Simulation summary

DFT-PBEsol gives AgYCaSrSe4 in P2/m, #10 (+1.6% biaxial strain in the (001) plane, other dimensions held) (remark: doubtful) a mean electronic relative permittivity of 7.188 and a long-wavelength refractive index (mean over directions) of 2.681.
sX-LDA gives SrPb2Bi in P4/mmm (-0.8% biaxial strain in the (110) plane) a calculated band gap of 0.0 eV.